We ran WC on Sn2GeC [P3m1] and found that its formation energy per atom is 0.6 eV per atom.
When YSc₂Ga₂N₅ [I4mm] is calculated with DFT (LDA), the formation energy per atom is -1.4 eV per atom.
When In2Al2N3Sb [P3m1] is calculated with r²SCAN+D4 (remark: doubtful: it includes the strain energy of another functional's geometry), the formation energy per atom is -0.6 eV per atom.
When Ag₃CuNi₂Sn₂ [P4̄m2] is calculated with BLYP (remark: doubtful: it includes the strain energy of another functional's geometry), the formation energy per atom is 0.2 eV per atom.
When BiSb₃S₃Te₃ [R3m] is calculated with DFT (LDA) (remark: doubtful: it includes the strain energy of another functional's geometry), the formation energy per atom is -0.2 eV per atom.
When beta-Sn₃N₄ is calculated with PET-MAD-S 1.6 (machine-learned potential), the formation energy per atom is 0.2 eV per atom.
We ran DFT-PBEsol on ordered Ge₀.₇₅Si₀.₂₅ [P6̄m2] and found that its formation energy per atom is 0.0 eV per atom.
We ran DFT-PBE on SmV₂Fe₁₀ [Immm] and found that its formation energy per atom is -0.1 eV per atom.
When CaCo₂P₂ [I4/mmm] is calculated with DFT-PBEsol, the formation energy per atom is -0.9 eV per atom.
When SrCaW2S6 [P4/mmm] is calculated with DFT-PBE (remark: doubtful: it includes the strain energy of another functional's geometry), the formation energy per atom is -0.9 eV per atom.
When Ti₂Nb₂VN₅ [I4mm] is calculated with DFT-PBEsol, the formation energy per atom is -1.5 eV per atom.
We ran vdW-DF on Sc₂AuAlGe₂ [Pmm2] and found that its formation energy per atom is -0.5 eV per atom.